Computed values

## monoclinic ZrO2 (P21/c), Zn on Zr's site, charge -2, no free-carrier scattering, 1e20 defects/cm³
HSE06 (partly with r2SCAN force constants) + T-matrix and Boltzmann transport results
remark: the same calculation in r2SCAN missed its lab check on dopants that give free carriers; the defect's scattering is probably a little low; the host's anharmonic force constants fit less well than usual
mean phonon scattering rate at 3 THz due solely to defect-induced IFC changes: 130 ns⁻¹
mean phonon scattering rate at 4 THz due solely to defect-induced IFC changes: 110 ns⁻¹

## bare Cu(111), P atom (bonded to 4 O) of intact adsorbed PO(OMe)3, coverage 1.14 per nm²
r2SCAN on r2SCAN+rVV10 geometries results
ground-state q_Bader(P): 3.72 e

## the gas-phase dissociative electron attachment e⁻ + Co(CO)(NO)(PMe3) → Co(CO)(NO)⁻ + PMe3
B2GP-PLYP-D3(BJ)//ωB97X-D3(BJ) results
remark: not checked against measurements
thermodynamic threshold energy at 0 K: 0.45 eV

## Si dangling bond (backed by two N and one O) with the Si replaced by B, near the Si2N2O/Si(001) interface, 3.5 Å into the amorphous Si2N2O from interface 1
DFT (r2SCAN) results
remark: one site in one model; not checked against measurements
passivation reaction energy (negative if exothermic) exchanging atoms with α-rhombohedral B and Si (Fermi level at mid-gap of Si): -0.83 eV

## GaAs, oxygen-for-arsenic substitution adjacent to a nitrogen-for-arsenic substitution, charge +1, Cs symmetry, local vibrational mode: the 2nd highest of 6
PBEsol at r2SCAN's lattice results
ω_harm (64-site cell, 1 k-point): 427 cm-1

## Mn/Ag(100), single adatom at a close-packed step
r2SCAN+rVV10 results
remark: this method missed its lab check on barriers
upper-terrace surface diffusion activation energy, hop mechanism: 0.485 eV
migration barrier along the step bottom, by hopping: 0.337 eV
activation energy for hopping down over the step edge, starting at the upper edge: 0.684 eV
Ehrlich–Schwöbel barrier via hopping (saddle-point energy at the step minus that on the terrace): 0.295 eV
step-descent barrier by exchange, from the upper step edge: 0.373 eV
saddle-point energy for step descent by exchange relative to the terrace-diffusion saddle point: -0.016 eV

## hexagonal MoC (P-6m2, hexagonal), manganese-for-molybdenum substitution, rich limits set by the pure elements or spontaneous vacancies, ignoring other compounds
RPBE on r2SCAN geometries results
remark: not checked against measurements
dissolution energy of Mn from bulk Mn (Mo-rich): 0.98 eV
dissolution energy of Mn from bulk Mn (C-rich): 0.61 eV

## P6_3mc ZnO with a substitutional H_O concentration of 5.9×10²⁰ cm⁻³ (1.39% of O sites), periodic array of neutral dopants, at the undoped r2SCAN lattice, no spin-orbit coupling
LAK on r2SCAN geometries results
remark: the same calculation in HSE06 missed its lab check
theoretical doped-minus-undoped band gap difference using the host-like band edges: 0.113 eV